r2SCAN0 predicts that anatase titanium dioxide (I41/amd, #141) has an enthalpy of formation of -3.39 eV per atom. Experimentally, TiO2 (I41/amd) has a formation enthalpy of -939.7 kJ/mol (anatase, 298 K).
r2SCAN with HSE06 band edges gives Ni on Al's site in BaAl2O(BO3)2 (R32) (in the growth that favours it most) an E_f(q = +1, E_F = E_VBM) of 0.70 eV and an E_f(q = 0, E_F = E_VBM) of 1.48 eV.
r2SCAN + spin-orbit coupling gives CrS2IO8 (C2/m, #12) a MAE/V of 0.030 MJ/m³ and a magnetic anisotropy ΔE of 0.036 meV per magnetic atom.
r2SCAN+rVV10 shifted to the HSE06 gap gives AuS2Br2 (P-1, #2) a n at 589 nm of 2.07.
DFT (r2SCAN) predicts that TlCu2O2 (Imma, #74) (at 300 K) has a phonon frequency below which 50% of the heat is carried of 54 cm⁻¹ and a phonon frequency below which 90% of the heat is carried of 253 cm⁻¹.
r2SCAN+U gives SmVO3 (P21/c, #14) a maximum atomic-sphere spin moment excluding 4f moments of 1.48 μB, a mean spin-splitting energy over the uppermost 1 eV of the occupied bands of 0.013 eV, an average spin splitting in the lowest 1 eV of unoccupied states of 0.016 eV and an altermagnetic stabilisation energy, min E_other − min E_AM of 5.2 meV per magnetic atom.
r2SCAN with HSE06 band edges predicts that the V_Nb defect in BaAlNbO5 (C2/c, #15) (in the growth that favours it most) has an E_f(q = +3, E_F = E_VBM) of 1.80 eV.
DFT (r2SCAN) gives Sr2Mg3Au2 (C2/m, #12) a modulus of the gold nuclear quadrupole coupling e²Qq/h of 205 MHz and a highest zero-field quadrupole resonance frequency of the Au nuclei of 107 MHz.
r2SCAN shifted to the HSE06 gap predicts that AgIrF5 (C2/c, #15) has a direct absorption coefficient at 589 nm of 3.7 per μm.
DFT (r2SCAN) predicts that Zr3CoIr2ZnAl2 (Amm2) has a modulus of the iridium nuclear quadrupole coupling e²Qq/h of 753 MHz and a highest zero-field quadrupole resonance frequency of the Ir nuclei of 378 MHz.
r2SCAN with HSE06 band edges gives the Bi_Ga defect in Ca2BiGaO6 (P21/c, #14) (in equilibrium with the phases into which the crystal would decompose) (remark: further charges may be stable) a midgap formation energy of -0.77 eV.
DFT (r2SCAN) predicts that ScCoZn2 (Cmcm) (remark: With all its spins parallel, the crystal lies 8.8 meV per spin above this order in r2SCAN, which is far more than in the model. So its spins don't follow the model, and none of these values can be relied on) has a T_CW of 397 K.